Calculated properties

DFT-LDA predicts that Mg4SnSiO8 [No. 216] has a computed direct band gap of 2.932 eV. DFT (PBE) gives Tm5Ni2In4 [No. 55] a formation energy from the elements of -0.53 eV per atom. PET-MAD-S 1.6 (machine-learned potential) predicts that MgCdGeSiO6 [R3] (+1.5% biaxial strain in the (0001) plane) has a mean atomic volume of 10.2 Å³ per atom. PET-OMat-S (machine-learned potential) gives Ta3NbC4 [No. 12] a mean atomic volume of 11.3 Å³ per atom. RPBE gives AuBi2Sb2 [No. 41] an average DOS within approximately ±0.2 eV of the Fermi level of 0.429 states/eV per atom. DFT-LDA gives CuSiN2 [No. 187] (remark: without LO-TO splitting) a highest optical phonon frequency at Γ of 836 cm-1. SevenNet-0 (machine-learned potential) gives TiSi3Ge4 [No. 215] a mean atomic volume of 22.9 Å³ per atom. DFT (PBE) gives Sr2ZrFeO6 [No. 225] an average DOS within approximately ±0.2 eV of the Fermi level of 0.364 states/eV per atom, a spin polarization ratio near the Fermi energy of -99.98 % and a largest local spin magnetic moment μ_spin of 1.605 μ_B. DFT (PBEsol) gives InB2AlP4 [No. 38] a minimum optical phonon frequency ω_min at the Γ point (imaginary modes negative) of 57.01 cm-1. DFT (PBEsol) gives VNiSi [F-43m] a mass per unit volume of 5.744 g cm⁻³, a mean NN distance of 2.347 Å, a lattice parameter along the a axis of 5.420 Å and an average of the 4 shortest interatomic distances from the Si site of 2.347 Å. DFT (PBEsol) predicts that CdPbSe2 [R-3m] has a mean atomic volume of 25.3 Å³ per atom. DFT (PBE) gives MgCu4Sn [F-43m] (+1.5% uniaxial strain along [110], other dimensions held) a mean NN distance of 2.644 Å, a shortest Cu nearest-neighbour distance of 2.493 Å and a distance from copper to the furthest atom in its first coordination sphere of 2.558 Å. r2SCAN meta-GGA predicts that aluminum nitride has a directional harmonic mean hole mass ⟨1/m_h*⟩⁻¹ of 0.679 m0. DFT (PBEsol) predicts that Mg2Zn2S3Se [No. 156] (keeping the Cd2Zn2S3Se lattice) has a single-crystal elastic constant C33 of 101.2 GPa, a single-crystal elastic constant C44 of 18.87 GPa, a Voigt-Reuss-Hill Poisson ratio ν_VRH of 0.304, a polycrystalline longitudinal elastic wave velocity v_l of 5.045 km s⁻¹, a speed of sound (shear waves, polycrystal) of 2.678 km s⁻¹ and a Debye temperature from elastic wave velocities of 314.8 K. DFT (PBE) predicts that TiO2 [P3221] (-1.6% biaxial strain in the (0001) plane) has a strain energy of 2.366 meV atom⁻¹ and a mean in-plane stress σ_∥ (positive = tensile) of -1.071 GPa. HSE06@PBE predicts that Pb2HfZrO6 [No. 123] (under an applied pressure of 4 GPa) has a computed direct band gap of 3.514 eV.